Computed values

orthorhombic ordered Hf<sub>0.5</sub>Ti<sub>1.5</sub>Ga (#26), neutral Ti interstitial (Ti<sub>i</sub>), 24-atom cell, from the pure elements | r2SCAN meta-GGA | formation energy 2.29 eV
triclinic AsNb<sub>5</sub>P<sub>5</sub>Ta (#1), neutral P interstitial (P<sub>i</sub>), 48-atom cell, from the pure elements | HSE06 hybrid DFT (remark: doubtful) | formation energy 3.52 eV
Ta7NbC8 (P2/m), neutral Ta vacancy (site 3 of 5), 32-atom cell, from the pure elements | PET-OMat-S (machine-learned potential) | formation energy 3.84 eV
trigonal ordered Ta<sub>1.75</sub>Nb<sub>0.25</sub>N (#156), neutral Nb vacancy (V<sub>Nb</sub>), 48-atom cell, from the pure elements | PET-OMat-S (machine-learned potential) | formation energy 2.10 eV